Computed values

Al3GaS4Te2 (Cm) | DFT-HSE06 | formation energy -0.92 eV per atom
tetragonal BeBa$_{2}$N$_{2}$ (#139), +1.5% uniaxial strain along [100] | DFT-r2SCAN | lowest optical phonon at the zone centre (negative if imaginary) 71.85 cm⁻¹